Simulation summary

formula, space group, system, functional, remark, work function [eV]
CaLa2As2, P4/mbm, "(100) surface, 8.0 Å film", HSE, -, 2.97
AuAsTe, "P2₁/c, monoclinic", "(001) face, 12.9 Å thick film", HSE, -, 5.10
La₃Ru₂Cu₄, "C2/m, monoclinic", "(010) face, 8.4 Å thick film", HSE, -, 3.20
Nb₅Ru₆Pd, "Immm, orthorhombic", "(001) face, 12.7 Å thick film", HSEsol, -, 4.71
Sr2ZnAl3, Cm, "(010) surface, 7.0 Å film", r²SCAN, -, 3.08
LaPdGa₂Si, "Imm2, orthorhombic", "(100) face, 8.4 Å thick film", r2SCAN+SOC, -, 3.98
Hf₃RhCu₂, -, "(110) film, approx. thickness: 9 Å, orientation: {110} (parent cubic basis)", r²SCAN, -, 4.03
PdAuAl4, P4/mmm, "(101) surface, 3.4 Å film", GGA-PBEsol, doubtful, 4.24
RuAsSe, "P2₁, monoclinic", "(001) face, 8.5 Å thick film", LDA, -, 5.20
NbW₂, "Cmmm, orthorhombic", "(010) face, 13.5 Å thick film", GGA-PBEsol, -, 4.64
Mg₃Sc₃Pd₂Au, "P6̄2m, hexagonal", "(101̄0) face, 12.4 Å thick film", HSE, -, 3.49
Au₄Ag₃Sn₂, "C2/m, monoclinic", "(100) face, 13.1 Å thick film", GGA-PBEsol, -, 4.39
Mo₂RuNi, "I4/mmm, tetragonal", "(100) face, 3.8 Å thick film", HSE, doubtful, 4.28
Hf₂ZnSi, -, "(010) film, ≈9-Å-thick layer with the outermost Zn substituted by Ga, indices in the ordered crystal's lattice basis", HSE, -, 4.09
Zr2Al3, -, "(110) film, about 9 Å thick ({210} on the underlying cubic axes)", v2-sregTM, -, 3.73
RuPdGa2, -, "(110) film, about 9 Å thick", HISS, doubtful, 4.89